crystal & system & functional & remark & result \\
\hline
the gas-phase dissociative ionization e⁻ + SeH(CF3) → Se(CF3) + H⁺ + 2 e⁻ & - & ωB97M-V//ωB97X-D3(BJ) & not checked against measurements & thermochemical threshold energy at 0 K 16.71 eV \\
second transition state in the aqueous cleavage of the Si-N bond of Si(NHSiH3)(OH)2-NHSiH3 (a cluster model of silicon nitride) by F⁻ & 3 further explicit waters, etchant at 1 mol/L, associative path; at this point: H transfer & ωB97M-V/SMD//B3LYP-D4 & - & Si-N Wiberg bond order (bond to the leaving group) 0.50; intrinsic atomic orbital charge on the central Si 1.83 e; intrinsic atomic orbital charge on the leaving N -1.04 e \\
otherwise clean Si(001)-2×1, with its top layer of Ge & reaction GeH2* → Ge* + H2(g) (elimination from an adsorbed fragment; the group's H leaves with one of its own H atoms) bridging neighbouring atoms of two dimers in one row (Ge and Ge), 2.36 nm² cell & RPBE//r2SCAN+rVV10 & not checked against measurements; other bonds change too; the surface rearranged as it relaxed & reaction energy (to the separated products) -0.07 eV; reaction energy (to the adsorbed products, before desorption) -0.05 eV; desorption energy of the gaseous product -0.01 eV \\
WSSe/MoSe$_2$ heterobilayer with AbA BcB stacking (top layer S-W-Se from the bottom up) & sites lettered from the bottom, anions in capitals, strained to a common lattice & DFT (LDA) & not checked against measurements & valence band maximum relative to the vacuum above -4.701 eV; conduction band minimum relative to the vacuum above -3.660 eV \\
ion-pair production in the gas phase (e + HfFCl$_2$ → HfFCl⁺ + Cl⁻ + e) & - & CCSD(T)//ωB97X-D3(BJ) & not checked against measurements & thermochemical threshold energy at 0 K 9.23 eV \\
N dopant at the O site of amorphous Ga-Zn-O with cation ratio Ga:Zn = 1:5 & at an O site originally bonded to Zn at 1.90 Å, Zn at 1.95 Å, Zn at 1.99 Å, Zn at 2.06 Å & DFT (r2SCAN) & a learned potential made the glass; not checked against measurements, and a related check on crystals missed; a single hole may be bound too weakly; one site in one model; the holes would rather be in the valence band & effective correlation energy U 0.77 eV \\
gaseous SeO(OH)⁺ & singlet, cation of: hydroxooxoselenium & ωB97X-D3(BJ) & - & zero-point energy 0.466 eV \\
clean Ru(0001) vs. amorphous TiO$_2$ with 4.1 OH/nm² & initial uptake of (ethylcyclopentadienyl)(pyrrolyl)ruthenium with no inhibitor, precursor at 10 Pa & transition-state theory on optB88-vdW//r2SCAN+rVV10 (no better than guessing on published processes) & r2SCAN+rVV10 missed its lab check on sticking probabilities; first steps on ideal surfaces, not a film's selectivity; one patch of a glass that a learned potential made; this approach missed its lab check on selectivity; uptake on Ru(0001) may be too high & log10 of the uptake rate on Ru(0001) over that on TiO2 (150 °C) 0.0; log10 of the uptake rate on Ru(0001) over that on TiO2 (250 °C) 0.0; log10 of the uptake rate on Ru(0001) over that on TiO2 (350 °C) 0.0 \\